AlN, interstitial Cl (Cl_{i}) | r2SCAN with HSE06 band edges (remark: a lower state may be missing; not converged with the cell's size; the host's gap may be too narrow) | (+/-) transition level above the valence band: 3.18 eV | (+/-) transition level below the conduction band: 2.42 eV
nitrogen substituting for oxygen in amorphous InGaZnO4 generated with a cooling rate of 270 K/ps, O site with Zn–O = 1.93 Å and In–O = 2.06, 2.13 Å before defect formation | HSE06 (remark: a learned potential made the glass; not checked against measurements, and a related check on crystals missed; one site in one model; includes a lasting rearrangement of the glass) | (+/-) transition level above the valence band: 2.03 eV
B-Ta2O5 (C2/c), Ru on Ta's site | HSE06 (remark: less sure for a partly filled d or f shell; the host's gap is unsure) | (3+/2+) triple donor level above the valence band: 0.46 eV | (3+/2+) triple donor level below the conduction band: 4.30 eV | (2+/+) double donor level above the valence band: 0.82 eV | (2+/+) double donor level below the conduction band: 3.94 eV | (+/0) donor level above the valence band: 1.11 eV | (+/0) donor level below the conduction band: 3.65 eV
chlorine vacancy in free-standing single-layer BiOCl | dielectric-dependent range-separated hybrid r2SCAN (remark: such values missed their lab check) | (-/2-) double acceptor level above the valence band: 4.62 eV | (-/2-) double acceptor level below the conduction band: 0.31 eV | defect level ε(-1/-2) with respect to the vacuum level: -4.18 eV | (+/-) transition level above the valence band: 3.98 eV | (+/-) transition level below the conduction band: 0.95 eV | defect level ε(+1/-1) with respect to the vacuum level: -4.83 eV
4H-SiC (#186), B–P defect pair (B_{C}–P_{C}), ground-state configuration in each charge state | r2SCAN (remark: its two charges lie on unlike sites or axes; not checked against measurements) | (+/0) donor level above the valence band: 0.24 eV | pressure coefficient of the (+1/0) transition level relative to the valence band maximum: 4 meV/GPa | d(EC − ET)/dp, +1/0 level: -2 meV/GPa
cross-layer V_Se–O_Se complex in freestanding single-layer 2H-WSe2 | HSE06 (remark: such values missed their lab check) | (0/-) acceptor level above the valence band: 1.72 eV | (0/-) acceptor level below the conduction band: 0.36 eV | defect level ε(0/-1) with respect to the vacuum level: -3.75 eV
α-GeTe, interstitial F (F_{i}) | r2SCAN+rVV10 with HSE06 band edges (remark: a lower state may be missing; spin-orbit coupling matters here, and is left out; a charge may not be stable; this method missed its lab check) | (+/-) transition level above the valence band: 0.04 eV | (+/-) transition level below the conduction band: 0.68 eV
diamond-cubic Ge (Fd-3m), Rh on Ge's site | DD-RSH-CAM (remark: an unsure finite-size correction; spin-orbit coupling matters here, and is left out; less sure for a partly filled d or f shell; this method missed its lab check) | (0/-) acceptor level above the valence band: 0.32 eV | (0/-) acceptor level below the conduction band: 0.39 eV
substitutional nitrogen impurity (N_O) in amorphous In-Ga-Zn-O of composition In:Ga:Zn = 1:1:4, at the oxygen site with four zinc nearest neighbours at 1.99, 2.03, 2.04 and 2.09 Å prior to defect formation | r2SCAN (remark: a learned potential made the glass; not checked against measurements, and a related check on crystals missed; one site in one model) | (+/-) transition level above the valence band: 0.38 eV
ZnTe (F-43m), interstitial C | HSE06 (remark: a lower state may be missing; spin-orbit coupling matters here, and is left out; this method missed its lab check) | (+/0) donor level above the valence band: 0.76 eV | (+/0) donor level below the conduction band: 1.56 eV | (0/-) acceptor level above the valence band: 1.21 eV | (0/-) acceptor level below the conduction band: 1.12 eV
low quartz (SiO2), C-for-O substitution (C_{O}), net spin moment: 2 μB for charge 0, 1 μB for charge -1 | HSE06 | (0/-) acceptor level above the valence band: 5.11 eV | (0/-) acceptor level below the conduction band: 2.71 eV
AlAs, Ag-for-Al substitution (Ag_{Al}) | r2SCAN with HSE06 band edges + a polaron self-interaction correction (remark: less sure for a partly filled d or f shell; may be too deep; a charge may not be stable) | (-/2-) double acceptor level above the valence band: 1.34 eV | (-/2-) double acceptor level below the conduction band: 0.75 eV